With DFT-PBEsol, we obtain for ZrAl₅C₄ (P3m1) a volume per atom of 13 A^3/atom.

With MACE-MPA-0 (machine-learned potential), we obtain for Lu3CuSnSe7 (P63) (remark: doubtful) a Hill shear modulus of 15.42 GPa, a Young's modulus (Voigt–Reuss–Hill average) of 42.13 GPa, an elastic stiffness constant C11 of 75.13 GPa, an elastic stiffness constant C12 of 48.74 GPa, an elastic stiffness constant C13 of 40.28 GPa and an elastic stiffness constant C33 of 65.71 GPa.